Calculated properties

formula & system & functional & remark & F 1s BE shift (reference: F attached to C in CHF3 vapor) [eV] & initial-state contribution to the fluorine 1s chemical shift from fluorine bonded to carbon in CHF3 vapour [eV] & final-state contribution to the F 1s core-level shift relative to F bonded to C in gas-phase CHF3 [eV] \\
\hline
bare monoclinic HfO2(001) & F atom (bonded to C, and to Hf of the surface; one of 2 alike) of intact adsorbed CHF3, coverage 0.95 per nm² & r²SCAN ΔSCF on r²SCAN+rVV10 geometries & not checked against measurements; the surface is metastable, as it has a lower form; a bond of the surface opens & 0.36 & 2.05 & -1.69 \\